- Fm-3m YB12(110) on P21/m HfSe3(001): r2SCAN+rVV10 (remark: this method failed a lab check: work of separation) work of separation 1.18 J/m²
- a-Al₀.₈La₀.₂O₁.₅/GaN insulator-semiconductor interface: r2SCAN meta-GGA (remark: a learned potential made the glass) density of the insulating layer 3.72 g cm⁻³, insulator ε∞ 2.94